bare Ag(111), ordered monolayer of the thiol C12H26S (R-SH → RS* + ½ H2, R = dodecyl) by BEEF-vdW on rev-vdW-DF2 geometries (remark: this kind of calculation missed its lab check; without the metal adatoms that real thiolates bind) => optimal packing density among 3.97, 4.63 and 5.56 (lowest energy per molecule) 4.63 molecules/nm²
bare (100) surface of TiN, ordered monolayer of the thiol C10H5F17S (R-SH → RS* + ½ H2, R = 1H,1H,2H,2H-perfluorodecyl) by BEEF-vdW on rev-vdW-DF2 geometries (remark: this kind of calculation missed its lab check) => optimal packing density among 2.8, 3.2 and 3.74 (lowest energy per molecule) 2.80 molecules/nm²
bare Cu(111), ordered monolayer of the sulfonic acid C12H26O3S (R-SO3H → RSO3* + ½ H2, R = dodecyl) by optB88-vdW on rev-vdW-DF2 geometries (remark: this kind of calculation missed its lab check) => optimal packing density among 3.64, 4.55 and 5.21 (lowest energy per molecule) 4.55 molecules/nm²
bare monoclinic HfO$_{2}$($\bar{1}$11) substrate, ordered monolayer of the thiol C6H6S (R-SH → RS* + H*, R = phenyl, H* on a surface anion) by optB88-vdW on rev-vdW-DF2 geometries (remark: this kind of calculation missed its lab check; at one density or more, protons moved, so the layer isn't quite the equation's product) => grafting density σ with the lower energy per molecule (tested at 2.29 and 4.58) 2.29 molecules/nm²
clean Co(0001) single-crystal surface, ordered monolayer of the phosphonic acid C8H19O3P (R-PO(OH)2 → RPO3H* + ½ H2, R = octyl) by r2SCAN+rVV10 on rev-vdW-DF2 geometries (remark: this kind of calculation missed its lab check) => optimal packing density among 3.17, 3.81 and 4.76 (lowest energy per molecule) 4.76 molecules/nm²
β-Si$_{3}$N$_{4}$(0001) terminated with 6.0 OH nm⁻² and 6.0 NH nm⁻², ordered monolayer of the silanetriol C4H12O3Si (O-H* + R-Si(OH)3 → O-Si(OH)2R* + H2O, R = butyl) by r2SCAN+rVV10 on rev-vdW-DF2 geometries (remark: this kind of calculation missed its lab check; the silanes aren't cross-linked) => grafting density σ with the lower energy per molecule (tested at 2 and 4) 2.00 molecules/nm²
OH-terminated α-quartz SiO$_{2}$(0001) with 9.7 geminal OH groups per nm², ordered monolayer of the silanetriol C6H7F9O3Si (O-H* + R-Si(OH)3 → O-Si(OH)2R* + H2O, R = 1H,1H,2H,2H-perfluorohexyl) by r2SCAN+rVV10 on rev-vdW-DF2 geometries (remark: this kind of calculation missed its lab check; the silanes aren't cross-linked) => grafting density σ with the lower energy per molecule (tested at 2.44 and 3.25) 2.44 molecules/nm²
bare monoclinic ZrO$_{2}$($\bar{1}$11) substrate, ordered monolayer of the thiol C4H10S (R-SH → RS* + H*, R = butyl, H* on a surface anion) by rev-vdW-DF2 (remark: this kind of calculation missed its lab check; at one density or more, protons moved, so the layer isn't quite the equation's product) => grafting density σ with the lower energy per molecule (tested at 2.25 and 4.51) 2.25 molecules/nm²
bare wurtzite ZnO(10-10), ordered monolayer of the phosphonic acid C7H9O3P (R-PO(OH)2 → RPO3H* + H*, R = benzyl, H* on a surface anion) by BEEF-vdW on rev-vdW-DF2 geometries (remark: this kind of calculation missed its lab check; at one density or more, protons moved, so the layer isn't quite the equation's product) => optimal packing density among 2.39, 2.98 and 3.98 (lowest energy per molecule) 2.39 molecules/nm²
bare (111) surface of Cu$_{2}$O, ordered monolayer of the carboxylic acid C19H38O2 (R-COOH → RCOO* + H*, R = octadecyl, H* on a surface anion) by r2SCAN+rVV10 on rev-vdW-DF2 geometries (remark: this kind of calculation missed its lab check; a non-stoichiometric surface may be more stable; at one density or more, not every molecule is bonded to the surface; at one density or more, protons moved, so the layer isn't quite the equation's product; at one density or more, includes a rearrangement of the surface) => grafting density σ with the lower energy per molecule (tested at 3.23 and 4.84) 3.23 molecules/nm²
clean Mo(110) single-crystal surface, ordered monolayer of the thiol C6H6S (R-SH → RS* + ½ H2, R = phenyl) by r2SCAN+rVV10 on rev-vdW-DF2 geometries (remark: this kind of calculation missed its lab check) => optimal packing density among 3.58, 4.09 and 4.77 (lowest energy per molecule) 3.58 molecules/nm²
bare monoclinic WO$_{3}$(001) substrate, ordered monolayer of the thiol C12H23F3S (R-SH → RS* + H*, R = 12,12,12-trifluorododecyl, H* on a surface anion) by rev-vdW-DF2 (remark: this kind of calculation missed its lab check; at one density or more, protons moved, so the layer isn't quite the equation's product) => grafting density σ with the lower energy per molecule (tested at 1.84 and 3.69) 3.69 molecules/nm²
clean anatase TiO$_{2}$(101) surface, ordered monolayer of the phosphonic acid C18H39O3P (R-PO(OH)2 → RPO3H* + H*, R = octadecyl, H* on a surface anion) by BEEF-vdW on rev-vdW-DF2 geometries (remark: this kind of calculation missed its lab check; at one density or more, protons moved, so the layer isn't quite the equation's product) => optimal packing density among 2.58, 3.45 and 5.17 (lowest energy per molecule) 2.58 molecules/nm²
clean Ru(0001) single-crystal surface, ordered monolayer of the carboxylic acid C13H26O2 (R-COOH → RCOO* + ½ H2, R = dodecyl) by BEEF-vdW on rev-vdW-DF2 geometries (remark: this kind of calculation missed its lab check) => optimal packing density among 3.97, 4.54 and 5.29 (lowest energy per molecule) 5.29 molecules/nm²
bare α-Al$_{2}$O$_{3}$(0001) slab, ordered monolayer of the amine C12H27N (R-NH2 → RNH2*, R = dodecyl) by rev-vdW-DF2 (remark: this kind of calculation missed its lab check) => optimal packing density among 2.56, 3.41 and 5.11 (lowest energy per molecule) 2.56 molecules/nm²
clean Rh(111) single-crystal surface, ordered monolayer of the thiol C12H26S (R-SH → RS* + ½ H2, R = dodecyl) by BEEF-vdW on rev-vdW-DF2 geometries (remark: this kind of calculation missed its lab check) => optimal packing density among 4.02, 4.6 and 5.36 (lowest energy per molecule) 5.36 molecules/nm²
bare Ni(111), ordered monolayer of the thiol C2H6S (R-SH → RS* + ½ H2, R = ethyl) by r2SCAN+rVV10 on rev-vdW-DF2 geometries (remark: this kind of calculation missed its lab check) => optimal packing density among 3.85, 4.81 and 5.5 (lowest energy per molecule) 4.81 molecules/nm²
clean W(110) single-crystal surface, ordered monolayer of the alkyne C6H10 (R-C≡CH → RCC* + ½ H2, R = butyl) by BEEF-vdW on rev-vdW-DF2 geometries (remark: this kind of calculation missed its lab check) => optimal packing density among 3.54, 4.04 and 4.72 (lowest energy per molecule) 3.54 molecules/nm²
bare Ta(110), ordered monolayer of the carboxylic acid C13H26O2 (R-COOH → RCOO* + ½ H2, R = dodecyl) by BEEF-vdW on rev-vdW-DF2 geometries (remark: this kind of calculation missed its lab check; at one density or more, a carboxylate has bent over, and binds through its carbon too) => optimal packing density among 3.72, 4.35 and 5.21 (lowest energy per molecule) 3.72 molecules/nm²